Calculated properties

compound	case	functional	remark	log10 of the site-normalized net reaction rate in s⁻¹ at 150 °C, with competing channels neglected	log10 of the site-normalized net reaction rate in s⁻¹ at 250 °C, with competing channels neglected	log10 of the site-normalized net reaction rate in s⁻¹ at 350 °C, with competing channels neglected
amorphous Al₂O₃ with 7.2 OH per 100 Å² of surface	reaction O-H* + Mo(PhEt)2 → O-Mo(PhEt)(PhEt·H)* (Mo(PhEt)2 = bis(ethylbenzene)molybdenum) at a full inhibitor layer of acetic acid (bound by AcOH + OH* → C2H3O2* + H2O; 5.4 per nm²), at a gas pressure of 10 Pa, in a 1.11 nm² simulation cell	transition-state theory on rev-vdW-DF2//r2SCAN+rVV10	not checked against measurements; a spectator ligand has slipped on or left its metal; an unconfirmed saddle; one patch of a glass that a learned potential made; the product can fall back, so it assumes a further step that takes 1 s; the reference layer relaxed to a lower form; the slab has a lower form; with estimated vibrations	-51.4	-43.0	-38.7